Simulation summary

Crystal & Space group & System & measured & Theory & Result \\
\hline
orthorhombic EuWB$_{4}$ & Cmmm, no. 65 & - & - & r²SCAN & volumetric mass density 9.62 g/cm3; energy relative to the most stable decomposition products 30 meV/atom; crystal binding energy relative to isolated atoms 6.24 eV atom⁻¹; total DOS at the Fermi energy 0.46 per eV per atom \\
Ca5Fe3O10 & P4/mmm & - & - & r²SCAN & largest atomic magnetic moment 3.53 Bohr magnetons; μ_0M_s 0.00 T; spin polarization ratio at the Fermi energy (absolute value) 0.0 %; energy advantage of parallel spin alignment over the best alternative arrangement -92 meV per magnetic atom \\
orthorhombic IrPS & Pmn2$_{1}$, no. 31 & - & IrPS (pyrite type): density = 9.4 g/cm³ (298 K, X-ray density) & GGA-PBE & volumetric mass density 8.91 g/cm3; energy relative to the most stable decomposition products 43 meV/atom; crystal binding energy relative to isolated atoms 5.34 eV atom⁻¹ \\
monoclinic NaHfI$_{5}$ & C2/m, no. 12 & - & - & r²SCAN & volumetric mass density 4.70 g/cm3; energy relative to the most stable decomposition products 9 meV/atom; crystal binding energy relative to isolated atoms 3.13 eV atom⁻¹ \\
tetragonal TlBi$_{2}$O$_{4}$Br & P4/mmm, no. 123 & - & - & r²SCANh & magnetic moment per atom 0.00 Bohr magnetons per atom \\
orthorhombic Cs$_{5}$GdTe$_{4}$ & Pmmn, no. 59 & - & - & GGA-PBE & volumetric mass density 3.58 g/cm3; energy relative to the most stable decomposition products 38 meV/atom; crystal binding energy relative to isolated atoms 2.85 eV atom⁻¹ \\
monoclinic Fe(BF$_{4}$)F & C2/c, no. 15 & - & - & PBEsol+U+V & d character of the VBM (PBEsol+U+V) 90 %; average Hubbard interaction ⟨U⟩ by the linear-response (LR) method 6.81 eV; mean linear-response V (metal–ligand) 1.18 eV \\
CaY2ThTe6 & P21/m & - & - & r²SCAN+rVV10 & formation energy -1.62 eV atom⁻¹ \\
monoclinic Sr$_{2}$CoPoO$_{6}$ & P2$_{1}$/c, no. 14 & - & - & r²SCAN+U & magnetic moment per atom 0.00 Bohr magnetons per atom \\
LiBO2 & I-42d & - & LiBO2 (P21/c): density = 2.18 g/cm³ & r²SCAN+rVV10 & volumetric mass density 2.92 g/cm3; energy relative to the most stable decomposition products -42 meV/atom; crystal binding energy relative to isolated atoms 6.01 eV atom⁻¹ \\
orthorhombic silver(III) oxide & Fdd2, no. 43 & - & - & r²SCAN+rVV10 & B$_{0}$ 106 GPa \\
double perovskite Ca$_{2}$AlTaO$_{6}$ & - & - & - & GGA-PBE & calculated lowest direct bandgap 4.35 eV \\
triclinic Li$_{2}$MnAuF$_{8}$ & P$\bar{1}$, no. 2 & - & - & r²SCAN+U+rVV10 & volume per atom 11.5 Å3/atom \\
tetragonal Ba$_{2}$Fe$_{3}$O$_{6}$Te & P4$_{2}$/mmc, no. 131 & - & - & r²SCAN & formation energy -2.09 eV atom⁻¹ \\
tetragonal K$_{2}$BaSnTe$_{4}$ & I$\bar{4}$2m, no. 121 & - & K2BaSnTe4 (cubic): density = 4.745 g/cm³ (single crystal, calculated from X-ray cell) & r²SCAN & volumetric mass density 4.59 g/cm3; energy relative to the most stable decomposition products 5 meV/atom; crystal binding energy relative to isolated atoms 3.17 eV atom⁻¹ \\
Cs3PuO4(OH)2·3H2O & C2/c & - & - & r²SCAN+rVV10 & formation energy -1.65 eV atom⁻¹ \\
rhombohedral ZrTa$_{6}$B$_{4}$C$_{5}$ & R3m, no. 160 & - & - & r²SCAN & formation energy -0.75 eV atom⁻¹ \\
La2NiO4 & Cmce & - & - & r²SCAN & formation energy -2.97 eV atom⁻¹ \\
triclinic MnVO$_{3}$(SO$_{4}$) & P1, no. 1 & - & - & r²SCAN+U+rVV10 & volumetric mass density 3.31 g/cm3; energy relative to the most stable decomposition products 27 meV/atom \\
KSn2IrS6 & P-31m & gap: HSE06 & - & the Bethe-Salpeter equation (on r²SCAN's bands) & BSE binding energy of the lowest singlet exciton 0.582 eV; exciton singlet–triplet splitting 141.1 meV \\
Ge3SiI6 & P3m1 & - & - & HSE06 & calculated lowest direct bandgap 0.64 eV \\
Sc3Co2Al4 & P-6 & - & - & r²SCAN & magnetic moment per atom 0.07 Bohr magnetons per atom \\
SbAs & R3m & - & - & r²SCAN & modulus of elasticity in shear 24 GPa; elastic modulus 60 GPa \\
monoclinic CuPtSbS$_{3}$ & P2$_{1}$, no. 4 & - & - & r²SCAN & magnetic moment per atom 0.00 Bohr magnetons per atom \\